1. copper tantalum sulfide (Cu$_{3}$TaS$_{4}$) in P-43m, No. 215: r²SCAN atomic volume 19 A^3/atom